DFT results

Q: What does DFT (r2SCAN) give for a Zn atom (bonded to 6 O; 3.73 Å from the defect) at interstitial H (charge -1; as a hydroxyl; nearest metals Zn at 2.3 Å, Ga at 2.3 Å, In at 2.6 Å, Ga at 2.7 Å and Ga at 3.2 Å) in amorphous InGaZnO4 (remark: not checked against measurements; a learned potential made the glass; it may ionize in a larger cell; metals trap two of the electrons, and in HSE06 such forms are almost never as stable as charge +1; includes a lasting rearrangement of the glass; without the cell's charged background, about 0.2 eV higher per unit of positive charge; with the core hole its sign may differ)?
A: The Zn 1s binding energy shift without final-state effects, relative to the Zn average in the defect-free film is -0.80 eV and the Zn 1s binding energy shift without final-state effects, relative to the same atom in the absence of the defect is -0.24 eV.